DFT results

Compound & Space group & Case & Theory & Remark & Result \\
\hline
OH-terminated α-cristobalite SiO$_{2}$(101), 4.9 single SiOH/nm² & - & reaction O-HfI3* + H → O-HfI2* + HI (ligand's removal by a hydrogen atom; following O-H* + HfI4 → O-HfI3* + HI; the grafted Hf is bonded to one O and one OH of the surface), 1.63 nm² simulation cell & r²SCAN+rVV10 & - & change in the pre-reaction adsorption energy on including ZPE 0.01 eV; zero-point vibrational energy (ZPVE) correction to the reaction energy between separated reactants and separated products 0.12 eV \\
HfZrO4 & Pc & N on O's site next to a vacancy of O, polar orthorhombic phase, Hf and Zr in alternate (001) planes, charge +3, on the O site with 2 Hf at 2.04 to 2.14 Å and 1 Zr at 2.17 Å and the O site with 2 Zr at 2.03 to 2.16 Å and 1 Hf at 2.13 Å & r2SCAN & - & net Bader charge of one oxygen atom located 3.1 Å from the centre of the defect -1.35 e; net Bader charge of one oxygen atom located 3.2 Å from the centre of the defect -1.35 e; ⟨q$_{Bader}$⟩ over 2 O atoms at 3.3 Å from the defect centre -1.34 e; net Bader charge of one oxygen atom located 3.6 Å from the centre of the defect -1.33 e; net Bader charge of one zirconium atom located 3.6 Å from the centre of the defect 2.64 e; net Bader charge of one zirconium atom located 3.8 Å from the centre of the defect 2.64 e \\
amorphous In-Ga-Zn oxide (In:Ga:Zn = 3:1:1) & - & In atom (neighbours O at 2.07, 2.16, 2.17 and 2.19 Å; H at 1.85 Å; nearest metal In at 3.13 Å; 1.85 Å from the defect) at an O vacancy holding two H (charge 0; as two H on metals; the missing O was bonded to 3 In; nearest metals In at 2.0 Å, In at 2.2 Å, In at 2.5 Å, Zn at 2.6 Å and In at 3.6 Å) & r2SCAN & not checked against measurements; a learned potential made the glass; with the core hole its sign may differ & In 1s XPS binding energy shift (initial-state approximation) referenced to the mean of all In sites in the defect-free film 0.70 eV; change in the atom's initial-state In 1s binding energy on introducing the defect 0.59 eV \\
clean copper (111) surface & - & bis(ethylcyclopentadienyl)ruthenium adsorbed on a full inhibitor layer of iodoethane (bound by EtI → C2H5* + I*; 2.7 per nm²), supercell area 1.48 nm², p$_{gas}$ = 10 Pa & transition-state theory on optB88-vdW//r²SCAN+rVV10 & not checked against measurements; with estimated vibrations & log₁₀ of the equilibrium fractional surface coverage of the undissociated molecule at 250 °C, reactions excluded -6.7 \\
SiH$_{2}$(ads) on (Co,Si)-terminated CoSi(100) (Si precoverage = 12.8 atoms/nm²) & - & periodic surface cell of 1.17 square nanometres & rev-vdW-DF2 & - & net Bader charge of the adsorbate 0.04 e; work-function difference between the surface with and without the adsorbate -0.07 eV; highest unscaled harmonic adsorbate frequency ω$_{max}$ 2151 cm-1 \\
bare monoclinic HfO2(001) & - & etch step *Hf + *OH + HF(g) → *Hf-F + H2O(g) (HF turning OH into H2O; once the site has reacted with 1 HF), 1.06 nm² cell & r²SCAN+rVV10 & not checked against measurements; a better way to the gas may need less; a lower path may exist; the surface is metastable, as it has a lower form & overall barrier including desorption (largest rise from any state to a later one) 1.94 eV \\
aqueous oxidation of the Si-H bond of Si(OSiH3)(SiH3)(OH)-H (a cluster model of silicon with oxygen) by HO2⁻ & - & 3 more waters included explicitly, 1 mol dm⁻³ etchant, oxidation proceeds stepwise & r²SCAN-D4/SMD//B3LYP-D4 & this method missed its lab check & effective activation Gibbs energy at 25 °C (maximum rise above the lowest preceding minimum, reactants included) 37.3 kJ mol⁻¹; log10 of the per-bond transition state theory rate in s⁻¹ at 25 °C in 1 M etchant 6.3 \\
MgO & Fm-3m & C on O's site, neutral, 2 unpaired electrons, 1e20 defects/cm³ & r²SCAN + T-matrix and Boltzmann transport & this method missed its lab check; leaves out scattering by the defect's spin or reorientation; the change in the bonds probably reaches beyond the atoms calculated & phonon thermal conductivity at 200 K 67.6 W/m·K; phonon thermal conductivity at 400 K 33.7 W/m·K; phonon thermal conductivity at 600 K 21.8 W/m·K \\
amorphous In-Zn oxide (In:Zn = 1:5) & - & Zn atom (with a share of the trapped electrons; neighbours O at 2.04, 2.05 and 2.08 Å; nearest metal Zn at 2.70 Å; 1.51 Å from the defect) at an O vacancy (charge 0; the missing O was bonded to 4 Zn; nearest metals Zn at 1.5 Å, Zn at 1.8 Å, Zn at 2.0 Å, Zn at 2.4 Å and Zn at 3.2 Å) & r²SCAN ΔSCF & not checked against measurements; a learned potential made the glass & Zn 2p binding energy relative to the average for zinc in the defect-free film 0.14 eV \\
reaction Mo(N(CH3)2)2* → Mo(N(CH3)2)* + N(CH3)2* on Si-terminated Mo3Si(110) & - & - & r²SCAN+rVV10//rev-vdW-DF2 & this method puts whole depositions too far uphill & reaction energy at infinite separation of the adsorbed species 0.38 eV \\
TiSi$_{2}$ & Fddd & one S atom captured by the Si monovacancy & r2SCAN & not checked against measurements & log₁₀(N$_{vac}$/N$_{host}$) for a trapped S fraction of 0.5 at T = 100 °C -66.8; log₁₀(N$_{vac}$/N$_{host}$) for a trapped S fraction of 0.5 at T = 400 °C -37.1; log₁₀(N$_{vac}$/N$_{host}$) for a trapped S fraction of 0.5 at T = 800 °C -23.3 \\
amorphous SiOCN with 11% H (modelled as Si40O40N18C10H14) & - & reaction Si-O + NH3 → Si-NH2 + H-O of one molecule with one Si-O bond, at one 1.62 Å bond picked as typical, with the attacked Si bonded to 3 O and 1 N, and the leaving O to 2 Si at an angle of 120° to the bond & PBE0-D3(BJ) on r²SCAN+rVV10 geometries & the glass is a bond-switching model; the attacked bond doesn't fully break & calculated zone-centre energy gap of the cell at the reaction's saddle point 6.22 eV; calculated zone-center band gap of the reacted supercell 6.42 eV \\
w-AlN & - & complex of a substitutional Ge impurity at the Al site and a substitutional C impurity at the N site, charge 0, atom: Ge with 1 C at 1.85 Å and 3 N at 1.91 to 1.92 Å, part of the defect & PBEsol ΔSCF on r²SCAN geometries & such values missed their lab check & Ge 2p core-level binding energy shift relative to substitutional Ge on the Al site in charge state +1 -1.23 eV \\
interstitial O in loosely packed, low-density amorphous InGaZnO$_{4}$ (5.24 g/cm³) & - & at a site where it rests at charge 0 as a peroxide ion, with O bonded to Ga at 1.93 Å, In at 2.28 Å, and O bonded to Zn at 1.96 Å, In at 2.22 Å, Fermi level at the conduction band minimum, against ½O2 & DD-PBE0 & a learned potential made the glass; not checked against measurements, and a related check on crystals missed; one site in one model & formation energy at charge 0 1.12 eV; formation energy at charge -2 -1.65 eV \\
4H-SiC(0001), with one H on each top Si atom, after replacing 3.1 H per nm² by F & - & removal of one surface atom as SiF(g), 0.98 nm² cell & r²SCAN+rVV10 & not checked against measurements; an upper bound; on the hexagonally stacked one of this polytype's two terraces & removal energy of the most easily removed site found, with surface species providing any ligands 9.68 eV \\
CoSi2 & Fm-3m & free-standing 0.61 nm thick (111) film, 6 atomic layers, both faces Si-terminated and cut 0.77 Å above the next Co layer, with 8.2 H atoms/nm² adsorbed in an ordered layer on the top face, 300 K, current along [1-21] & PBEsol on rescaled r²SCAN geometries & not checked against measurements & ballistic conductance per unit width G/W 4.11 G₀/nm; ballistic conductance per unit cross-sectional area 0.519 ×10¹⁵ S/m²; per-area ballistic conductance ratio (G/A)/(G/A)_bulk 0.633; fraction of bulk conductivity at the same constant scattering time 0.680; ballistic conductance ratio G/G$_{clean}$ (same crystallographic direction) 0.503 \\